Simulation summary

crystal & system & method & remark & result \\
\hline
regular Si-Si bond with added 2 F near the interface of SiO2 on Si(001) (model 2) & 1.9 Å into the Si from interface 1 & r2SCAN meta-GGA & one site in one model; not checked against measurements & total binding energy with respect to 2 isolated F atoms (positive = stable), with the charge state held at +2 9.31 eV; total binding energy with respect to 2 isolated F atoms (positive = stable), with the charge state held at 0 9.94 eV; binding energy (positive if bound) relative to 2 free F atoms (Fermi level at the VBM of Si) 9.94 eV; binding energy (positive if bound) relative to 2 free F atoms (Fermi level at mid-gap of Si) 9.94 eV; binding energy (positive if bound) relative to 2 free F atoms (Fermi level at the CBM of Si) 9.94 eV \\
an O vacancy with added 2 F near the interface of amorphous SiO2 on amorphous InGaZnO4 (model 2) & 0.5 Å into the amorphous SiO2 from interface 2 & r2SCAN meta-GGA & one site in one model; includes a wider rearrangement of the stack; not checked against measurements & total binding energy with respect to 2 isolated F atoms (positive = stable), with the charge state held at 0 10.67 eV; Eb relative to 2 free F atoms (positive if bound), EF at the VBM of a-InGaZnO4 7.14 eV; E_bind(2 F) referenced to free atoms, positive for binding, at EF = midgap of a-InGaZnO4 8.65 eV; total energy gain from adding 2 free F atoms, with the Fermi level at the bottom of the conduction band of amorphous InGaZnO4 10.16 eV \\
O-deficient site (V_O) with 2 F added, close to the a-HfO2/a-In3GaZn2O8 interface & 0.1 Å into the amorphous HfO2 from interface 1 & HSE06 hybrid DFT & one site in one model; a lower structure may be missing; not checked against measurements & Eb relative to 2 free F atoms (positive if bound), EF at the VBM of a-In3GaZn2O8 4.58 eV; E_bind(2 F) referenced to free atoms, positive for binding, at EF = midgap of a-In3GaZn2O8 6.48 eV; total energy gain from adding 2 free F atoms, with the Fermi level at the bottom of the conduction band of amorphous In3GaZn2O8 8.75 eV \\
O-deficient site (V_O) with 2 F added, close to the a-Al2O3/a-InGaZn4O7 interface & 0.7 Å into the amorphous Al2O3 from interface 1 & r2SCAN meta-GGA & one site in one model; includes a wider rearrangement of the stack; a lower structure may be missing; not checked against measurements & Eb relative to 2 free F atoms (positive if bound), EF at the VBM of a-InGaZn4O7 6.46 eV; E_bind(2 F) referenced to free atoms, positive for binding, at EF = midgap of a-InGaZn4O7 7.78 eV; total energy gain from adding 2 free F atoms, with the Fermi level at the bottom of the conduction band of amorphous InGaZn4O7 9.10 eV \\
a regular C-C bond with added 2 F near the interface of SiO2 on the polar faces of 4H-SiC (model 4) & 1.1 Å into the 4H-SiC from interface 1, the Si face, (0001), of 4H-SiC against SiO2 & HISS & one site in one model; the defect moves or rebonds away from this site; not checked against measurements & total binding energy with respect to 2 isolated F atoms (positive = stable), with the charge state held at +2 4.96 eV; total binding energy with respect to 2 isolated F atoms (positive = stable), with the charge state held at 0 4.76 eV; binding energy (positive if bound) relative to 2 free F atoms (Fermi level at the VBM of 4H-SiC) 4.96 eV; binding energy (positive if bound) relative to 2 free F atoms (Fermi level at mid-gap of 4H-SiC) 4.76 eV \\
O vacancy with added 2 F near the interface of SiO2 on the polar faces of GaN & 0.7 Å into the amorphous SiO2 from interface 1, the Ga face, (0001), of GaN against SiO2 & HISS & one site in one model; not checked against measurements & total binding energy with respect to 2 isolated F atoms (positive = stable), with the charge state held at 0 11.09 eV; binding energy (positive if bound) relative to 2 free F atoms (Fermi level at the VBM of GaN) 6.63 eV; binding energy (positive if bound) relative to 2 free F atoms (Fermi level at mid-gap of GaN) 10.69 eV; binding energy (positive if bound) relative to 2 free F atoms (Fermi level at the CBM of GaN) 10.91 eV \\
O-deficient site (V_O) with 2 F added, close to the a-HfO2/a-InGa3Zn2O8 interface & 2.5 Å into the amorphous InGa3Zn2O8 from interface 1 & HISS & one site in one model; includes a wider rearrangement of the stack; a lower structure may be missing; not checked against measurements & Eb relative to 2 free F atoms (positive if bound), EF at the VBM of a-InGa3Zn2O8 2.20 eV; E_bind(2 F) referenced to free atoms, positive for binding, at EF = midgap of a-InGa3Zn2O8 6.01 eV \\
O-deficient site (V_O) with 2 F added, close to the a-HfO2/a-InGaZn4O7 interface & 2.7 Å into the amorphous InGaZn4O7 from interface 1 & HSE06 hybrid DFT & one site in one model; includes a wider rearrangement of the stack; a lower structure may be missing; not checked against measurements & Eb relative to 2 free F atoms (positive if bound), EF at the VBM of a-InGaZn4O7 3.88 eV; E_bind(2 F) referenced to free atoms, positive for binding, at EF = midgap of a-InGaZn4O7 6.36 eV; total energy gain from adding 2 free F atoms, with the Fermi level at the bottom of the conduction band of amorphous InGaZn4O7 8.83 eV \\
O-deficient site (V_O) with 2 F added, close to the a-Al2O3/a-InGaZnO4 interface & 0.2 Å into the amorphous InGaZnO4 from interface 1 & r2SCAN meta-GGA & one site in one model; a lower structure may be missing; not checked against measurements & Eb relative to 2 free F atoms (positive if bound), EF at the VBM of a-InGaZnO4 5.93 eV; E_bind(2 F) referenced to free atoms, positive for binding, at EF = midgap of a-InGaZnO4 7.32 eV; total energy gain from adding 2 free F atoms, with the Fermi level at the bottom of the conduction band of amorphous InGaZnO4 8.83 eV \\
O-deficient site (V_O) with 2 F added, close to the a-Al2O3/a-SiO2 interface & 0.6 Å into the amorphous Al2O3 from interface 1 & HISS & one site in one model; not checked against measurements & total binding energy with respect to 2 isolated F atoms (positive = stable), with the charge state held at 0 10.66 eV; total energy gain from adding 2 free F atoms, with the Fermi level at the bottom of the conduction band of amorphous Al2O3 10.66 eV \\
an O vacancy with added 2 F near the interface of amorphous Al2O3 on amorphous In3GaZn2O8 & 0.4 Å into the amorphous Al2O3 from interface 2 & HISS & one site in one model; includes a wider rearrangement of the stack; not checked against measurements & total binding energy with respect to 2 isolated F atoms (positive = stable), with the charge state held at 0 10.87 eV \\
O vacancy with added 2 F near the interface of Al2O3 on Al0.25Ga0.75N(0001) & 1.1 Å into the amorphous Al2O3 from interface 2, the N face, (000-1), of Al0.25Ga0.75N against Al2O3 & r2SCAN meta-GGA & one site in one model; the defect moves or rebonds away from this site; not checked against measurements & total binding energy with respect to 2 isolated F atoms (positive = stable), with the charge state held at 0 10.87 eV; binding energy (positive if bound) relative to 2 free F atoms (Fermi level at mid-gap of Al0.25Ga0.75N) 10.87 eV; binding energy (positive if bound) relative to 2 free F atoms (Fermi level at the CBM of Al0.25Ga0.75N) 10.87 eV \\